First-principles data

r²SCAN run on Fe3Ir8(31-2) in C2/m, top layer Fe3Ir8, then Fe3Ir8 finished: surface energy per unit area = 2.3 J/m²
r²SCAN run on ScSn3(110) in Cmcm, top layer Sn, then Sn, Sn and Sc finished: surface energy per unit area = 0.8 J/m²
r²SCAN run on Fe5Ga3(110) in Cmmm, top layer a half-occupied layer of FeGa, then FeGa and 2 Fe finished: surface energy per unit area = 1.6 J/m²
r2SCAN+U run on Li2Mn(SO4)2(011) in P21/c, top layer O, then Li, O, S and O finished: surface energy per unit area = 0.4 J/m²
r²SCAN run on wurtzite-stannite Cu2MnGeS4(010), top layer 2 S, then 2 Cu finished: surface energy per unit area = 0.3 J/m²
r²SCAN run on Mn5Ge3(10-12) in P63/mcm, top layer Ge, then Mn finished: surface energy per unit area = 1.1 J/m²
r²SCAN run on hexagonal Ta2N(11-21) in P-31m, top layer a half-occupied layer of N, then 3 Ta finished: surface energy per unit area = 2.4 J/m²
r²SCAN run on CuPt-ordered GaAs0.5P0.5(11-20) in R3m, top layer Ga2AsP, then Ga2AsP finished: surface energy per unit area = 0.8 J/m²
r²SCAN run on ordered ZnSe0.8S0.2(11-20) in R3m, top layer Zn5Se4S, then Zn5Se4S finished: surface energy per unit area = 0.4 J/m²
r²SCAN run on Sc2AsS(10-14) in R-3m, top layer Sc2AsS, then Sc2AsS finished: surface energy per unit area = 0.7 J/m²
r²SCAN run on LaNiO3 in R-3c, (10-14) surface, ending in O over LaNiO finished: surface energy per unit area = 1.3 J/m²
r²SCAN run on Mn5Si2 in P41212, (100) surface, ending in Mn over Si finished: surface energy per unit area = 1.7 J/m²